Simulation summary

PtNi2Al3 [P4/mmm], Pb substituting for Al (14-fold site), 1 in 12 | DFT (r2SCAN) (remark: doubtful) | ΔE_sub: 2.96 eV